Computed values

V14MoIr [P4/mmm, #123], neutral vanadium vacancy defect (Va_V) (site 3 of 5), 32-atom supercell, elemental reference states by PET-OMAD-S (machine-learned potential) -> formation energy 2.21 eV